First-principles data

r2SCAN meta-GGA predicts that Ge at the fcc Cu Σ9 (221)[1-10] symmetric tilt GB (Cu-site substitution, d = 1.6 Å from the GB plane, GB area per solute 0.77 nm²) (remark: this method missed its lab check) has a solute segregation energy, referenced to a substitutional site in bulk Cu (negative values favour segregation) of -0.14 eV.